Bi<sub>6</sub>TiV<sub>2</sub>O<sub>16</sub> in C2; r2SCAN meta-GGA (remark: signs depend on the cell's orientation); piezoelectric stress coefficient e<sub>14</sub>: 0.12 C m⁻²; piezoelectric stress coefficient e<sub>16</sub>: -0.04 C m⁻²; piezoelectric stress coefficient e<sub>21</sub>: 1.40 C m⁻²; piezoelectric stress coefficient e<sub>22</sub>: 2.24 C m⁻²; piezoelectric stress coefficient e<sub>23</sub>: 1.08 C m⁻²; piezoelectric stress coefficient e<sub>25</sub>: -0.19 C m⁻²
BiTeI in P3m1, at 600 K; r²SCAN+rVV10; median velocity of phonons carrying heat along the best-conducting direction: 1.0 km s⁻¹; median τ<sub>ph</sub> (heat carriers, highest-κ direction): 7.2 ps
Rb2LiAsO4 in Cmc21, holes; r²SCAN with spin–orbit coupling (remark: The holes are so heavy that they may hop rather than move in bands, which the calculation assumes); thermoelectric power (TEP) at 300 K with doping of 1e+18 per cubic centimetre: 732 μV/K; thermoelectric power (TEP) at 300 K with doping of 1e+19 per cubic centimetre: 534 μV/K; thermoelectric power (TEP) at 300 K with doping of 1e+20 per cubic centimetre: 338 μV/K; thermoelectric power (TEP) at 300 K with doping of 1e+21 per cubic centimetre: 155 μV/K
Zn<sub>2</sub>In<sub>2</sub>F<sub>7</sub> in C2/m; r2SCAN meta-GGA (remark: has imaginary modes); maximum imaginary frequency in the phonon spectrum (given as negative): -194 cm^-1
Zn<sub>2</sub>MnAl<sub>3</sub>S<sub>8</sub> in R-3m; r2SCAN meta-GGA; average Zn vibrational frequency ω<sub>av</sub>: 148 cm^-1; average Mn vibrational frequency ω<sub>av</sub>: 199 cm^-1; average Al vibrational frequency ω<sub>av</sub>: 277 cm^-1; average S vibrational frequency ω<sub>av</sub>: 264 cm^-1
barium digermanate in Cmce, mobile electrons; HSE06 with spin–orbit coupling; thermoelectric power (TEP) at 300 K with doping of 1e+18 per cubic centimetre: -350 μV/K; thermoelectric power (TEP) at 300 K with doping of 1e+19 per cubic centimetre: -165 μV/K; thermoelectric power (TEP) at 300 K with doping of 1e+20 per cubic centimetre: -50 μV/K
GaAsO3 in Cm; r2SCAN meta-GGA (remark: without LO-TO splitting); maximum zone-center phonon frequency (no LO-TO splitting): 773 cm^-1
Sc<sub>5</sub>Rh<sub>4</sub>Si<sub>10</sub> in P4/mbm; r2SCAN meta-GGA (remark: has imaginary modes); maximum imaginary frequency in the phonon spectrum (given as negative): -59 cm^-1; phonon cutoff frequency: 491 cm^-1